DFT results

formula, system, functional, remark, shortest bond from adsorbate C to surface Ru [Å]
CF₂ over Ru(0001) partly covered by a (2×2) O adlayer of one-quarter monolayer in hcp threefold hollows, "coverage 0.99 per nm², intact", vdW-DF2, "at best metastable, as a reacted form is lower in r2SCAN+rVV10", 2.10